Calculated properties

With LDA, we obtain for WMoO6 [P21/m] (biaxially strained by +0.75% in the (001) plane) a conduction-band effective mass of 0.54 m0.
With PBE, we obtain for PbZnTe2 [P-4m2] a conduction-band effective mass of 0.24 m0.
Calculations on B2NAs [P-6m2] with r2SCAN+rVV10 yield a conduction-band effective mass of 0.12 m0.
As measured, SiO2 (amorphous) has an electron mass of 0.5 m_e (film, tunnelling effective mass, thermally grown thin oxide, Fowler-Nordheim tunnelling). Calculations on orthorhombic tridymite (SiO2) [C2221] (+4.5% uniaxial strain along [010], other dimensions held) with revPBE yield a conduction-band effective mass of 0.57 m0.
Calculations on alpha-NaS with PBE yield a conduction-band effective mass of 0.38 m0.
Calculations on TaSbO5 [Pm] with LDA yield a conduction-band effective mass of 0.49 m0.
With LDA, we obtain for BiSeI [Pnma] a conduction-band effective mass of 0.24 m0.
With PBEsol, we obtain for B2CS [R3m] a conduction-band effective mass of 0.35 m0.